Calculated properties

[r2SCAN] NbPN3 in #38: position of the reflectivity dip = 430 nm, R at the reflectance dip = 19 %
[r2SCAN] AuPtSb4 in #14: C46 = -0.8 GPa